GGA-PBEsol predicts that the V-Mo compound V3Mo in #123 has a bulk modulus of 218 GPa. MACE-MPA-0 (machine-learned potential) predicts that BiSb3O8 in #5 has a bulk modulus of 74 GPa. MACE-MPA-0 (machine-learned potential) gives Hg2Zn4SeTe5 in #156 a bulk modulus of 43 GPa. GGA-PBEsol gives NaInW2O8 (sodium indium tungsten oxide) in #164 a bulk modulus of 43 GPa.